First-principles data

Q: What does r²SCAN give for orthorhombic CsCuZrTe3 [Cmcm]?
A: The calculated VBM–CBM gap is 0.0 eV.

Q: What does r²SCAN give for tetragonal Tl2ReNCl4 [P4mm]?
A: The volume is 27 Å³ per atom.

Q: What does r²SCAN give for tetragonal Cu2HgSiSe4 [I-42m]?
A: The hole effective mass in the heaviest direction is 0.78 m_e, the vertical energy spacing from the valence band edge to the next band below is 0.02 eV, the minimum CB to CB+1 separation ΔE_min around the CBM is 1.76 eV, the smallest separation ΔE_min to the next band for near-edge hole states is 0.00 eV and the average effective mass of the heavier carrier is 0.77 m_e.

Task: estimate the r2SCAN+rVV10 result for orthorhombic RbBaP [Pnma].
Answer: ΔHf -0.9 eV atom⁻¹

Task: estimate the the learned potential PET-MAD, at its own relaxed structure and not DFT's result for cubic Y4CuS3 [Pm-3m].
Answer: MLIP-relaxed volume 21.79 Å³ per atom, MLFF-predicted E_form after MLFF relaxation -1.748 eV atom⁻¹ and MLIP energy above competing phases (MLIP-relaxed structures) 36 meV/atom

Task: estimate the r2SCAN+rVV10 result for orthorhombic RbKPdTe2 [Pmmn].
Answer: lowest optical phonon frequency ω_opt(Γ) 11 cm-1 and highest Γ-point phonon frequency including LO–TO splitting 203 cm-1

Q: What does r²SCAN give for monoclinic LiHg2ScO4 [C2/m]?
A: The total magnetic moment per atom is 0.0 μB per atom.

Task: estimate the r2SCAN+rVV10 result for KGeIF2 [P21/m].
Answer: mass per unit volume 3.53 g/cc, energy relative to the most stable decomposition products 82 meV/atom and cohesive energy (E_coh) 3.68 eV atom⁻¹

Q: What does r²SCAN give for cubic ordered Ba0.25Sr0.75 [Fm-3m]?
A: The volume is 58 Å³ per atom.

Q: What does r2SCAN+rVV10 give for orthorhombic K2CdSn [Cmcm]?
A: The total magnetic moment per atom is 0.0 μB per atom.

Q: What does r²SCAN give for Y2CdH2 [I4/mmm]?
A: The electron-phonon resistivity at 300 K is 26 micro-ohm cm.

Task: estimate the r²SCAN result for monoclinic LiY2AgS4 [C2/m].
Answer: static relative permittivity 25

Q: What does r²SCAN give for Rb2SnP2 [Ibam]?
A: The mass per unit volume is 3.41 g/cc, the energy relative to the most stable decomposition products is 8 meV/atom and the cohesive energy (E_coh) is 2.79 eV atom⁻¹.

Task: estimate the r2SCAN+rVV10 result for orthorhombic Au6Cd7F2 [Immm].
Answer: mass per unit volume 12.68 g/cc, energy relative to the most stable decomposition products 65 meV/atom, cohesive energy (E_coh) 2.88 eV atom⁻¹ and DOS at EF 0.25 per eV per atom

Q: What does an independent-particle absorption spectrum (r2SCAN+rVV10, shifted to HSE06's gap) give for monoclinic Sb2As2Se5I2 [C2] (gap: HSE06, wavelength: 589, thickness: 500)?
A: The calculated offset of the absorption edge above Eg is 0.22 eV, the polarization anisotropy of the absorption onset is 0.40 eV, the α(589 nm) is 2.59 per μm, the theoretical maximum solar cell efficiency for a film 500 nm thick is 22.4 %, the real refractive index (589 nm) is 3.84 and the birefringence value (Δn) at λ = 589 nm is 0.690.

Task: estimate the r²SCAN result for hexagonal K2Ba2Pt [P6_3/mmc].
Answer: ΔHf -0.3 eV atom⁻¹

Task: estimate the r2SCAN+rVV10 result for rhombohedral sodium sulfhydrate [R3m].
Answer: mass per unit volume 1.87 g/cc, energy relative to the most stable decomposition products -94 meV/atom and cohesive energy (E_coh) 3.00 eV atom⁻¹
In experiments on NaHS (R-3m), the density is 1.79 g/cm³ (given as specific gravity).

Task: estimate the r2SCAN+rVV10 result for orthorhombic Co2ZnB2 [Cmmm].
Answer: volume 9 Å³ per atom

Q: What does r2SCAN with independent particles and HSE06's gap, where absorption reaches 1 per μm give for monoclinic Na2Lu2B2TeO10 [P2_1/c] (remark: 0.45 eV above the gap)?
A: The E(α = 1 μm⁻¹) is 5.48 eV.

Q: What does r²SCAN give for Rb7CaLu6F27 [Immm]?
A: The static relative permittivity is 7.

Task: estimate the r²SCAN result for trigonal Sr2PbO3 [P-3m1].
Answer: calculated VBM–CBM gap 2.4 eV

Q: What does r²SCAN give for YNbCo2Ge4 [Immm]?
A: The mass per unit volume is 7.64 g/cc, the energy relative to the most stable decomposition products is 52 meV/atom, the cohesive energy (E_coh) is 4.89 eV atom⁻¹ and the DOS at EF is 0.43 per eV per atom.

Task: estimate the HSE06 result for OsBe2Si [F-43m].
Answer: volume 11 Å³ per atom

Q: What does r²SCAN give for cubic TlSbSe2 [Fd-3m]?
A: The mass per unit volume is 7.05 g/cc, the energy relative to the most stable decomposition products is 33 meV/atom, the cohesive energy (E_coh) is 2.79 eV atom⁻¹ and the DOS at EF is 0.02 per eV per atom.